Computed values

Formula & Symmetry & System & Theory & Result \\
\hline
Y$_{5}$NiSe$_{4}$ & I4/m & (001) surface, 11.4 Å film & r²SCAN & vacuum work function 3.10 eV \\
Co3Ni5Cu2 & P3m1 & Fe substituting for Co (site 3 of 3), 16.7% Fe & PBEsol+SOC & DOS within ~0.4 eV of E$_{F}$ 1.096 states/eV per atom; M$_{tot}$ per cell 17.24 Bohr magnetons; maximum local spin moment 2.366 Bohr magnetons; maximum absolute local orbital moment 0.075 Bohr magnetons \\
ordered Ta$_{0.1}$Nb$_{0.9}$ & P4/mmm & (110) surface, 9.2 Å film & HSE12s & vacuum work function 4.74 eV \\
BeCd2SeTe2 & I-4m2 & (100) surface, 4.2 Å film & HSE & IP 5.64 eV \\